r²SCAN+rVV10 run on MgO3Si ilmenite, Ga substitutional on Mg, 1 of 14 replaced (remark: doubtful: the cell isn't fully relaxed) finished: substitution energy = 5.3 eV
PBEsol run on GePd9Ti2 (P4/mmm), neutral Ge monovacancy, 48-atom supercell finished: density of states within about 0.4 eV of the Fermi level = 0.488 states/eV per atom